{"compound": "HfCr2Ga4", "space_group": "I4/mmm, tetragonal", "method": "r2SCAN", "Cr-projected spin moment magnitude from a calculation with spin-orbit coupling [μ_B]": 2.97}
{"compound": "CsBe2PuF8", "space_group": "R32, rhombohedral", "method": "r2SCAN", "Pu-projected spin moment magnitude from a calculation with spin-orbit coupling [μ_B]": 4.26, "net spin magnetic moment including spin–orbit interaction [μB per formula unit]": 4.88}
{"compound": "Cs3PuO4(OH)2·3H2O", "space_group": "C2/c, monoclinic", "method": "r2SCAN+U", "Pu-projected spin moment magnitude from a calculation with spin-orbit coupling [μ_B]": 0.92, "net spin magnetic moment including spin–orbit interaction [μB per formula unit]": 0.96}
{"compound": "Na3LaPu2S6", "space_group": "C2/m, monoclinic", "method": "r2SCAN", "Pu-projected spin moment magnitude from a calculation with spin-orbit coupling [μ_B]": 4.57, "net spin magnetic moment including spin–orbit interaction [μB per formula unit]": 9.71}
{"compound": "Ca2CrReO6", "space_group": "P21/c", "method": "r2SCAN+U", "Cr-projected spin moment magnitude from a calculation with spin-orbit coupling [μ_B]": 2.29, "Re-projected spin moment magnitude from a calculation with spin-orbit coupling [μ_B]": 0.82, "net spin magnetic moment including spin–orbit interaction [μB per formula unit]": 1.06}
{"compound": "TaCo2Cu", "space_group": "P4/mmm, tetragonal", "method": "r2SCAN", "Co-projected spin moment magnitude from a calculation with spin-orbit coupling [μ_B]": 0.52}
{"compound": "TaCrGa", "space_group": "Imma, orthorhombic", "method": "r2SCAN", "Cr-projected spin moment magnitude from a calculation with spin-orbit coupling [μ_B]": 2.25}
{"compound": "Y3BiRu4O14", "space_group": "R-3m, rhombohedral", "method": "r2SCAN", "Ru-projected spin moment magnitude from a calculation with spin-orbit coupling [μ_B]": 1.12}
{"compound": "Mn4Pt15Zn", "space_group": "P4/mmm, tetragonal", "method": "r2SCAN", "Mn-projected spin moment magnitude from a calculation with spin-orbit coupling [μ_B]": 4.04, "net spin magnetic moment including spin–orbit interaction [μB per formula unit]": 18.16}
{"compound": "KSn2VBr8", "space_group": "P-1, triclinic", "method": "r2SCAN+U+rVV10", "V-projected spin moment magnitude from a calculation with spin-orbit coupling [μ_B]": 1.85}
{"compound": "RbTiI3", "space_group": "P1, triclinic", "method": "r2SCAN+U+rVV10", "Ti-projected spin moment magnitude from a calculation with spin-orbit coupling [μ_B]": 1.66}
{"compound": "HfTi3In4", "space_group": "Pmma, orthorhombic", "method": "r2SCAN", "Ti-projected spin moment magnitude from a calculation with spin-orbit coupling [μ_B]": 0.92}
{"compound": "Co4IrS8", "space_group": "C2/m, monoclinic", "method": "r2SCAN", "Ir-projected spin moment magnitude from a calculation with spin-orbit coupling [μ_B]": 0.33}
{"compound": "CrTa2SeS5", "space_group": "Cm, monoclinic", "method": "r2SCAN+rVV10", "Cr-projected spin moment magnitude from a calculation with spin-orbit coupling [μ_B]": 2.18, "net spin magnetic moment including spin–orbit interaction [μB per formula unit]": 2.00}
{"compound": "CsTlPuTe3", "space_group": "P2_1/m, monoclinic", "method": "r2SCAN+rVV10", "Pu-projected spin moment magnitude from a calculation with spin-orbit coupling [μ_B]": 4.50, "Te-projected spin moment magnitude from a calculation with spin-orbit coupling [μ_B]": 0.10, "net spin magnetic moment including spin–orbit interaction [μB per formula unit]": 4.34}
{"compound": "rhombohedral double perovskite Ba2LaIrO6", "method": "r2SCAN", "Ir-projected spin moment magnitude from a calculation with spin-orbit coupling [μ_B]": 0.76, "net spin magnetic moment including spin–orbit interaction [μB per formula unit]": 1.75}